DFT results

- amorphous InGaZnO4 (cooled at 3 K/ps), O atom (bonded to 1 In, 2 Ga and 1 Zn at 1.83 to 2.27 Å), defect-free, quenched sample 1: r2SCAN (remark: such values missed their lab check; a learned potential made the glass) ¹⁷O quadrupolar coupling constant C_Q -2.69 MHz, quadrupolar asymmetry parameter ηQ 0.28